At the DFT (LDA) level, a free-standing 2D crystal of MnFeP$_2$Se$_6$ shows an electron affinity of 4.68 eV.
At the DFT-PBE level, tetragonal Sr$_2$ScNbO$_6$ (space group No. 123) (remark: doubtful) shows a mean electron effective mass of 0.44 m_e.
According to DFT-r2SCAN, monoclinic Ge$_3$Sn$_3$N$_8$ (space group No. 6) (remark: doubtful: it includes the strain energy of another functional's geometry) has a formation energy of 0.09 eV/atom.
At the PBE+D3(BJ) level, trigonal ZrSnS$_3$Se (space group No. 156) (+1.5% uniaxial strain along [1-100], other dimensions held) shows a hole mass (harmonic mean over directions) of 0.311 m_e, an energy relative to the unstrained cell of 1.876 meV/atom and a uniaxial stress, positive in tension of 1.820 GPa.
At the PBE+D3 level, trigonal GeSSe (space group No. 156) (remark: without LO-TO splitting) shows a highest zone-center phonon frequency of 349 cm-1.
According to DFT (LDA), trigonal InAl$_2$As$_3$ (space group No. 156) has an elastic constant C33 of 134.2 GPa and an elastic constant C44 of 31.22 GPa.
At the rVV10 level, NbWSe4 (space group P-6m2) shows a theoretical band gap of 0.00 eV.
According to DFT (LDA), Zr2NbVSi4 (space group Pmmm) has a density of states within about 0.2 eV of the Fermi level of 0.639 states/eV per atom.
According to B3LYP, CsFeS2 (space group Immm) (+3% biaxial strain in the (001) plane) has a net magnetic moment of 0.00 μB/atom.
According to PBE+D3(BJ), rhombohedral Al$_2$B$_3$N$_4$P (space group No. 160) has a lattice constant a of 2.687 Å, a lattice constant c of 42.44 Å, a density of 3.255 g/cm³ and a mean distance to the nearest neighbour of 1.697 Å.
At the DFT (LDA) level, theta-CuGa$_2$ (remark: without LO-TO splitting) shows a highest zone-center phonon frequency of 255 cm-1.
As measured, TaCr2 (C14, P63/mmc) at ambient pressure has a density of 11.2 g/cm³. As measured, TaCr2 (C14, P63/mmc) at ambient pressure has a = 4.92, c = 8.05 Å. At the DFT-PBEsol level, TaCr2 (space group P63/mmc) (at 10 GPa) shows a lattice constant a of 4.781 Å, a lattice constant c of 7.874 Å, a density of 12.14 g/cm³, a mean distance to the nearest neighbour of 2.505 Å, a shortest distance from Cr to its first shell of neighbours of 2.344 Å and a longest distance from Cr to its first shell of neighbours of 2.437 Å.
According to DFT-PBEsol, Mn4Co4CN (space group P4/mmm) has a volume of 10.3 Å³/atom.
At the AM05 level, monoclinic KLaC$_2$O$_6$ (space group No. 8) (-1.5% biaxial strain in the (001) plane) shows a volume of 13.4 Å³/atom.
According to DFT-PBEsol, orthorhombic Ti$_2$CrN$_3$ (space group No. 71) has a density of 5.838 g/cm³ and a mean distance to the nearest neighbour of 2.055 Å.
At the DFT-PBEsol level, orthorhombic NaLaZr$_2$O$_6$ (space group No. 44) (-1% uniaxial strain along [010]) shows a lowest optical phonon at the zone centre (negative if imaginary) of -56.81 cm⁻¹, a mean electronic relative permittivity of 4.844 and a long-wavelength refractive index (mean over directions) of 2.201.